Formula  Symmetry  Case  Method  Result
ordered Cs1.5K0.5S  P-4m2, No. 115  substitutional barium impurity at the cesium site (BaCs) (site 2 of 3), sublattice concentration 1/12  DFT-HSE06  theoretical widest band gap in the vicinity of the Fermi level 2.261 eV; total spin magnetic moment of the cell 1 Bohr magnetons; maximum spin magnetic moment on a single atom 0.005 Bohr magnetons
Sc2InGaO6  R3  -  DFT-r2SCAN  theoretical widest band gap in the vicinity of the Fermi level 3.903 eV; theoretical E_LUMO − E_HOMO 3.903 eV
Ga2 N8 Sn3 Zn3  P-4, No. 81  -  DFT-HSE06  theoretical widest band gap in the vicinity of the Fermi level 1.377 eV; theoretical E_LUMO − E_HOMO 1.377 eV
As1 Ga3 P2  P3m1, No. 156  substitutional silicon impurity at the gallium site (SiGa) (site 4 of 6), sublattice concentration 1/18  DFT-HSE06  theoretical widest band gap in the vicinity of the Fermi level 1.516 eV; theoretical E_LUMO − E_HOMO 0.000 eV